Simulation summary

Compound & System & Theory & Remark & Result \\
\hline
Si–Si bond breaking by F⁻ attack on Si(SiH₃)₃-SiH₃ in water (cluster model for Si) & with 3 extra water molecules treated explicitly, 1 mol L⁻¹ etchant, direct pathway involving no adduct & ωB97M-V/SMD//B3LYP-D4 & this method missed its lab check & ΔG‡(25 °C, largest rise from reactants or any earlier minimum) 128.7 kJ mol⁻¹; decadic logarithm of the Eyring–Polanyi rate per bond in s⁻¹ at 25 °C with etchant at 1 mol dm⁻³ -9.7; per-bond log_10(k_TST/L mol⁻¹ s⁻¹) at 25 °C in the dilute limit -9.7 \\
Si–O bond-breaking reaction of the SiO₂ model cluster Si(OH)₃-OSiH₃ with HF and HCl in water & microsolvated by 3 additional H2O, c(preassociated etchant) = 1 mol/L, associative path & ωB97M-V/SMD//B3LYP-D4 & this method missed its lab check & ΔG‡(25 °C, largest rise from reactants or any earlier minimum) 57.0 kJ mol⁻¹; log10 of the pseudo-first-order Eyring rate constant per bond in s⁻¹ at 25 °C and 1 mol/L preassociated etchant 2.8 \\
reaction of H₃PO₄(aq) with the low-k SiOCH model cluster Si(OH)₃-CH₃ that cleaves the Si–C bond & 3 additional explicit water molecules, 1 M etchant, dissociative pathway & LC-ωPBE-D3(BJ)/SMD//B3LYP-D4 & this method missed its lab check & ΔG‡(25 °C, largest rise from reactants or any earlier minimum) 171.1 kJ mol⁻¹; decadic logarithm of the Eyring–Polanyi rate per bond in s⁻¹ at 25 °C with etchant at 1 mol dm⁻³ -17.2 \\
the aqueous cleavage of the Si-Si bond of SiH2(SiH3)-SiH3 (a cluster model of silicon) by NH3 & 3 further explicit waters, etchant at 1 mol/L, direct path with no adduct & r2SCAN-D4/SMD//B3LYP-D4 & this method missed its lab check & ΔG‡(25 °C, largest rise from reactants or any earlier minimum) 147.5 kJ mol⁻¹; decadic logarithm of the Eyring–Polanyi rate per bond in s⁻¹ at 25 °C with etchant at 1 mol dm⁻³ -13.0 \\